Computed values

Q: What does r²SCAN + a Boltzmann size-effect model give for BePd₃ (No. 63) (grain-boundary-free, perfectly rough surfaces (p = 0), orientationally averaged) (remark: not checked against measurements; its bulk resistivity comes from a calculation that missed its lab check)?
A: The square-wire resistivity at 295 K and 5 nm linewidth is 30.4 μΩ·cm, the square-wire resistivity at 295 K and 10 nm linewidth is 18.1 μΩ·cm, the square-wire resistivity at 295 K and 20 nm linewidth is 11.8 μΩ·cm and the square-wire resistivity at 295 K and 50 nm linewidth is 7.97 μΩ·cm.

Task: estimate the r²SCAN + a Boltzmann size-effect model result for monoclinic CoGe (single-crystalline, (011) top surface, I ∥ [011̄], specularity parameter p = 0 at all surfaces) (remark: not checked against measurements; its bulk resistivity comes from a calculation that missed its lab check).
Answer: square-wire resistivity at 295 K and 5 nm linewidth 56.9 μΩ·cm, square-wire resistivity at 295 K and 10 nm linewidth 40.8 μΩ·cm and square-wire resistivity at 295 K and 20 nm linewidth 32.9 μΩ·cm

Task: estimate the r²SCAN + a Boltzmann size-effect model result for In₄NiCa (No. 63) (single-crystalline, (010) top surface, I ∥ [100], specularity parameter p = 0 at all surfaces) (remark: not checked against measurements; its bulk resistivity comes from a calculation that missed its lab check).
Answer: square-wire resistivity at 295 K and 5 nm linewidth 31.7 μΩ·cm, square-wire resistivity at 295 K and 10 nm linewidth 20.5 μΩ·cm and square-wire resistivity at 295 K and 20 nm linewidth 14.9 μΩ·cm